With DFT-HSE06, we obtain for Mg at an interstitial site in AlAs (charge +2) an isotropic on-site force constant of Mg of 8.0 eV/Å².